Ta₃SiS₆ (P6₃/mcm) / DFT-r2SCAN / Ta 5d partial density of states at the Fermi level per eV per Ta atom 0.55 / Si 3p partial density of states at the Fermi level per eV per Si atom 0.062 / S 3p partial density of states at the Fermi level per eV per S atom 0.081
Ti2VSbN (Cmcm) / DFT-r2SCAN / Ti 3d partial density of states at the Fermi level per eV per Ti atom 0.72 / V 3d partial density of states at the Fermi level per eV per V atom 1.00 / Sb 5s partial density of states at the Fermi level per eV per Sb atom 0.014 / Sb 5p partial density of states at the Fermi level per eV per Sb atom 0.12 / N 2p partial density of states at the Fermi level per eV per N atom 0.039
Hf2FeB2 (Cmmm) / DFT-r2SCAN / Hf 5d partial density of states at the Fermi level per eV per Hf atom 0.44 / Fe 3d partial density of states at the Fermi level per eV per Fe atom 0.82 / B 2p partial density of states at the Fermi level per eV per B atom 0.12
Ca₂MgNi₃As₄ (P-4m2) / DFT-r2SCAN / Ca 3d partial density of states at the Fermi level per eV per Ca atom 0.13 / Ni 3d partial density of states at the Fermi level per eV per Ni atom 0.58 / As 4s partial density of states at the Fermi level per eV per As atom 0.022 / As 4p partial density of states at the Fermi level per eV per As atom 0.30
CsAg₅F₈ (C2/m) / DFT-r2SCAN / Ag 4d partial density of states at the Fermi level per eV per Ag atom 0.40 / F 2p partial density of states at the Fermi level per eV per F atom 0.13
tetragonal Mo2B (I4/mcm) / DFT-r2SCAN / Mo 4d partial density of states at the Fermi level per eV per Mo atom 0.87 / B 2p partial density of states at the Fermi level per eV per B atom 0.10
InGa2Bi2 (P4/mbm) / r2SCAN+rVV10 / In 5s partial density of states at the Fermi level per eV per In atom 0.092 / In 5p partial density of states at the Fermi level per eV per In atom 0.23 / Ga 4s partial density of states at the Fermi level per eV per Ga atom 0.11 / Ga 4p partial density of states at the Fermi level per eV per Ga atom 0.23 / Bi 6s partial density of states at the Fermi level per eV per Bi atom 0.034 / Bi 6p partial density of states at the Fermi level per eV per Bi atom 0.43
ScIrSi (Pnma) / DFT-r2SCAN / Sc 3d partial density of states at the Fermi level per eV per Sc atom 0.36 / Ir 5d partial density of states at the Fermi level per eV per Ir atom 0.19 / Si 3p partial density of states at the Fermi level per eV per Si atom 0.14
Y₂Co₂Si (C2/c) / DFT-r2SCAN / Y 4d partial density of states at the Fermi level per eV per Y atom 0.45 / Co 3d partial density of states at the Fermi level per eV per Co atom 0.46 / Si 3p partial density of states at the Fermi level per eV per Si atom 0.20
Ti6Sn2C (P-3m1) / DFT-r2SCAN / Ti 3d partial density of states at the Fermi level per eV per Ti atom 0.78 / Sn 5s partial density of states at the Fermi level per eV per Sn atom 0.003 / Sn 5p partial density of states at the Fermi level per eV per Sn atom 0.053 / C 2p partial density of states at the Fermi level per eV per C atom 0.048
Remeika phase Nd₃Co₄Sn₁₃ (Pm-3n) / DFT-r2SCAN / Nd 5d partial density of states at the Fermi level per eV per Nd atom 0.40 / Co 3d partial density of states at the Fermi level per eV per Co atom 0.47 / Sn 5s partial density of states at the Fermi level per eV per Sn atom 0.041 / Sn 5p partial density of states at the Fermi level per eV per Sn atom 0.24
BaPdSb (P-6m2) / r2SCAN+rVV10 / Ba 5d partial density of states at the Fermi level per eV per Ba atom 0.32 / Pd 4d partial density of states at the Fermi level per eV per Pd atom 0.43 / Sb 5s partial density of states at the Fermi level per eV per Sb atom 0.021 / Sb 5p partial density of states at the Fermi level per eV per Sb atom 0.80